Computed values

When the 36 Zn atoms in amorphous indium gallium zinc oxide with an atomic ratio of In:Ga:Zn = 2:1:3 (pristine structure from quench run 5) is calculated with DFT (r2SCAN) (remark: not checked against measurements; a learned potential made the glass), the σ of the initial-state Zn 1s CLS over atoms is 0.31 eV, the minimum initial-state Zn 1s binding energy shift relative to the mean is -0.55 eV and the most positive initial-state Zn 1s chemical shift from the average binding energy of these zinc atoms is 1.00 eV.